{"formula": "rhombohedral LuGaO₃", "sg": "No. 155", "xc": "r2SCAN+D3(BJ)-ATM", "remark": "without LO-TO splitting", "highest-frequency Γ mode without LO–TO splitting [cm-1]": 650}